Calculated properties

Within GGA-PBEsol, the (0001) surface of hexagonal Na3Bi (P63/mmc) (19.3 Å film) is found to have an ionization energy of 2.84 eV.
Within HSE, the (100) surface of In2TeS (Pmn21) (6.3 Å film) (remark: doubtful: the step to a band edge, which was taken from another method's bands, may not hold here) is found to have a computed smallest direct gap of 0.801 eV.
V_Al× (site 3 of 3) in Al3GaO6 (R3) (relative to the pure elements, supercell of 40 atoms) was studied in LDA (remark: doubtful: it includes the strain energy of another functional's geometry), where its formation energy equals 12.63 eV.
Within GGA-PBEsol, a (10-10)-oriented Ta2WN3 surface (P-62m) (17.9 Å thin film) is found to have a work function of 4.65 eV.
A neutral Ge vacancy (next to 4 Si) in SnSi4Ge5 (I-4) (40-atom cell, from the pure elements) was studied in LDA (remark: doubtful: it includes the strain energy of another functional's geometry), where its formation energy equals 3.69 eV.
Si9C (R3m) was studied in GGA-PBEsol, where its formation energy equals 0.19 eV per atom.
Within GGA-PBEsol, a (010)-oriented Si2GeC surface (Cm) (5.2 Å thin film) is found to have a work function of 4.67 eV.
Within WC, CoNi2Si6 (C2/m) is found to have a density of states within about 0.4 eV of the Fermi level of 0.182 states/eV per atom.
WMo3Se3Te5 (Pm) was studied in r²SCAN+rVV10, where its density of states within about 0.4 eV of the Fermi level equals 0.276 states/eV per atom.
Within MACE-MPA-0 (machine-learned potential), Cs2BrI (P4/mmm) is found to have a shear modulus (Hill average) of 5.39 GPa, a Young's modulus (Hill average) of 13.90 GPa, an elastic constant C11 of 22.58 GPa, an elastic constant C12 of 4.65 GPa, an elastic constant C13 of 5.10 GPa and an elastic constant C33 of 24.31 GPa.
Within MACE-MPA-0 (machine-learned potential), ScTiFe2O6 (R3) (remark: not the ground state) is found to have a transverse speed of sound in a polycrystal of 3.175 km/s and an elastic Debye temperature of 475.5 K.
A sheet of GeIn2Te4 was studied in LDA, where its work function equals 5.35 eV.
A (111) film of Cr (about 11 Å thick, with Co for the outermost Cr) was studied in LDA, where its magnetic moment equals 0.00 μB per atom.
The (110) surface of zinc-blende BP (F-43m) (4.8 Å film) was studied in r²SCAN (remark: doubtful: it includes the strain energy of another functional's geometry), where its surface energy equals 2.16 J/m².
Within LDA, Te substituting for Cl in Ti2N2ClBr (R3m) (1 in 4) (remark: doubtful: the moment doesn't fit the electron count, so bands are partly filled on this k-mesh) is found to have a net spin moment of the cell of 0.719 μB and a largest spin moment on one atom of 0.421 μB.
Within HSE, the (110) facet of GeSe2 (germanium(IV) selenide) (I-42d) (10.7 Å thin film) is found to have an ionization energy of 6.81 eV.
Within GGA-PBEsol, the (11-20) surface of Pb2SeTe (R-3m) (4.5 Å film) is found to have an electron affinity of 3.51 eV.
The (001) facet of ScGe (scandium monogermanide) (Cmcm) (16.8 Å thin film) was studied in GGA-PBE, where its work function equals 3.66 eV.
Li_Ge (site 2 of 2) in Ge2BiSb3Te8 (P1) (sublattice concentration 1/4) was studied in PET-OMAD-S (machine-learned potential) (remark: doubtful), where its substitution energy equals -1.04 eV.
Within GGA-PBEsol, Cs2TiCl4Br2 (Imm2) is found to have a computed band gap of 1.58 eV.
Within r²SCAN, N_O in PbSb2O6-type calcium metaantimonate (P-31m) (4.17% N substitution) is found to have a net spin moment of the cell of 1 μB and a largest spin moment on one atom of 0.706 μB.
Within GGA-PBE, Mg5ZnO6 (P31m) is found to have a volume of 12.2 Å³ per atom.
Within LDA, Co2Sb (P4/nmm) is found to have a density of states within about 0.2 eV of the Fermi level of 1.497 states/eV per atom, a spin polarisation near the Fermi level of -49.61 % and a largest spin moment on one atom of 0.713 μB.
Within r²SCAN+D3(BJ), B2 AgCd is found to have a density of states within about 0.2 eV of the Fermi level of 0.241 states/eV per atom and a mean Fermi velocity of 16.12 10⁵ m/s.